DFT results

Calculations on Zr-site Mg paired with Zr-site Y (Mg_{Zr}–Y_{Zr}) in monoclinic ZrO2 [No. 14] (charge -1, atom: Y with 7 O at 2.18 to 2.86 Å, part of the defect) with PBEsol ΔSCF on r2SCAN geometries (remark: such values missed their lab check, which had only other elements) yield an Y 3d binding energy minus that of yttrium substituting for zirconium in charge state -1 of 0.28 eV. Calculations on Si on Y's site next to interstitial H in cubic Y2O3 [Ia-3] (charge +2, on the Y site with 6 O at 2.25 to 2.33 Å, atom: Y with 6 O at 2.22 to 2.45 Å and 1 H at 2.33 Å, 2.3 Å from the defect) with HSE06 ΔSCF on r2SCAN geometries (remark: such values missed their lab check, which had only other elements) yield an yttrium 3d core-electron binding energy minus its value at the same site in the defect-free lattice of 0.81 eV and an Y 3d binding energy minus its site-averaged value in the defect-free lattice of 0.78 eV. With r2SCAN ΔSCF, we obtain for Si on Hf's site next to Y on Hf's site in HfSiO4 [I41/amd] (charge -1, atom: Y with 8 O at 2.17 to 2.49 Å, part of the defect) (remark: such values missed their lab check, which had only other elements) an Y 3d binding energy minus that of yttrium substituting for hafnium in charge state -1 of 0.13 eV, an initial-state contribution to the Y 3d core-level shift relative to substitutional Y on the Hf site in charge state -1 of 0.14 eV and a final-state component of the Y 3d CLS (vs. Y_Hf with q = -1) of -0.01 eV. With PBEsol ΔSCF on r2SCAN geometries, we obtain for Cl on O's site next to Y on Al's site in alpha-Al2O3 [R-3c] (charge +1, atom: Y with 9 O at 2.02 to 3.00 Å and 1 Cl at 2.54 Å, part of the defect) (remark: such values missed their lab check, which had only other elements) an Y 3d binding energy minus that of yttrium substituting for aluminum in charge state 0 of 0.58 eV.